α-Ga2O3 (R-3c) with Zr on 6.25% of the Ga sites (2.6×10²¹ cm⁻³), periodic array of neutral dopants, at the undoped r2SCAN lattice, no spin-orbit coupling
functional: r²SCAN
remark: not checked against measurements
unfolded-band spectral weight at kF: 58 %
contribution of zirconium orbitals to the band on the Fermi surface (FS): 23 %
pre-doping band weight on the replaced atom at EF: 3.2 %

GaAlAs2 (P-4m2) with Cd on 12.5% of the Al sites (1.4×10²¹ cm⁻³), ordered alloy, periodic array of neutral dopants, at the undoped r2SCAN lattice, no spin-orbit coupling
functional: r²SCAN
remark: not checked against measurements
unfolded-band spectral weight at kF: 67 %
contribution of cadmium orbitals to the band on the Fermi surface (FS): 6.8 %
pre-doping band weight on the replaced atom at EF: 1.1 %

Ge (Fd-3m) with V on 3.12% of the Ge sites (1.4×10²¹ cm⁻³), periodic array of neutral dopants, at the undoped r2SCAN lattice, no spin-orbit coupling, conduction band edge taken at L
functional: LAK on r²SCAN geometries
remark: not checked against measurements
unfolded-band spectral weight at kF: 68 %
contribution of vanadium orbitals to the band on the Fermi surface (FS): 19 %
pre-doping band weight on the replaced atom at EF: 3.1 %

Si3Ge (P-4m2) with Tl on 2.08% of the Si sites (7.5×10²⁰ cm⁻³), ordered alloy, periodic array of neutral dopants, site beside 2 Si and 2 Ge, at the undoped r2SCAN lattice, site symmetry mm2, no spin-orbit coupling
functional: r²SCAN
remark: not checked against measurements; another form is close in energy, and other methods may prefer it
unfolded-band spectral weight at kF: 65 %
contribution of thallium orbitals to the band on the Fermi surface (FS): 9.5 %
pre-doping band weight on the replaced atom at EF: 1.4 %

cubic BN (F-43m) doped with C on 6.25% of the N sites (5.3×10²¹ cm⁻³), periodic array of neutral dopants, at the undoped r2SCAN lattice, no spin-orbit coupling
functional: LAK on r²SCAN geometries
remark: not checked against measurements
unfolded-band spectral weight at kF: 65 %
contribution of carbon orbitals to the band on the Fermi surface (FS): 18 %
pre-doping band weight on the replaced atom at EF: 5.1 %

bulk GaSb (F-43m) in which Se substitutes for 6.25% of the Sb (N_Se = 1.1×10²¹ cm⁻³), periodic array of neutral dopants, at the undoped r2SCAN+rVV10 lattice, no spin-orbit coupling
functional: TASK on r²SCAN geometries
remark: not checked against measurements; the band is ill-defined at some k-points
unfolded-band spectral weight at kF: 60 %
contribution of selenium orbitals to the band on the Fermi surface (FS): 6.5 %
pre-doping band weight on the replaced atom at EF: 3.2 %